Simulation summary

[PBEsol] Au2O3 (auric oxide) (Fdd2, #43), external pressure of 6 GPa: longest O–neighbour distance in the first coordination sphere = 2.042 Å, relative change in volume ΔV/V0 = -5.545 %
[PBEsol] TiSiO4 (P2), -3% biaxial strain in the (100) plane: longest O–neighbour distance in the first coordination sphere = 1.812 Å, ε⊥ (normal to the (100) plane) = -0.225 %
[LDA] Cd2Mn3O8 (C2/m, #12), +1.5% (010) biaxial strain: longest O–neighbour distance in the first coordination sphere = 1.951 Å, ε⊥ (normal to the (010) plane) = -1.103 %
[PBEsol] NaAuH2O2 (Pm, #6), external pressure of 8 GPa: longest O–neighbour distance in the first coordination sphere = 0.995 Å, relative change in volume ΔV/V0 = -13.20 %
[PBE] IrMoO5 (Amm2), +3% biaxial strain in the (001) plane: longest O–neighbour distance in the first coordination sphere = 2.070 Å, ε⊥ (normal to the (001) plane) = -1.096 %
[r2SCAN] Pb3HfTi2O9 (Cmmm), at 6 GPa: longest O–neighbour distance in the first coordination sphere = 2.060 Å, relative change in volume ΔV/V0 = -3.140 %
[PBE] TiWO5 (Pmn21, #31), +0.8% (001) biaxial strain: longest O–neighbour distance in the first coordination sphere = 2.018 Å, ε⊥ (normal to the (001) plane) = -0.644 %
[LDA] Na3FeO4 (sodium ferrate(V)) (Pmn21, #31): longest O–neighbour distance in the first coordination sphere = 1.735 Å
[r2SCAN] Ta2O5 (tantala) (Pmm2, #25), -2% (001) biaxial strain: longest O–neighbour distance in the first coordination sphere = 2.192 Å, ε⊥ (normal to the (001) plane) = 1.409 %
[PBE] ZrTi3O8 (C222, #21), +2.4% (010) biaxial strain: longest O–neighbour distance in the first coordination sphere = 2.103 Å, ε⊥ (normal to the (010) plane) = -3.126 %
[PBE] Mg5ZnO6 (C2/m), +1.5% biaxial strain in the (010) plane: longest O–neighbour distance in the first coordination sphere = 2.193 Å, ε⊥ (normal to the (010) plane) = -0.673 %
[LDA] Ge4N4OS (Cm, #8), uniaxial strain ε = -2% along [010]: longest O–neighbour distance in the first coordination sphere = 1.751 Å, mean transverse strain ε_trans = 0.395 %
[PBEsol] GeSi3O8 (P321, #150), +2% equibiaxial strain in (0001), other strain components zero (remark: doubtful): longest O–neighbour distance in the first coordination sphere = 1.757 Å
[PBEsol] LiInSn2O6 (Pmm2, #25), -1.5% (001) biaxial strain: longest O–neighbour distance in the first coordination sphere = 2.281 Å, ε⊥ (normal to the (001) plane) = 1.400 %
[PBEsol] brookite titania, -1.6% (010) biaxial strain: longest O–neighbour distance in the first coordination sphere = 2.047 Å, ε⊥ (normal to the (010) plane) = 1.819 %
[PBE+D3(BJ)] SiCO4 (Cmmm, #65): longest O–neighbour distance in the first coordination sphere = 1.667 Å